Computed values

MgRe2N4 [Cmc21] by r2SCAN => net moment 0.00 μB/atom
AsN3Th3 [P42/mnm, tetragonal] by r²SCANh => net moment 0.00 μB/atom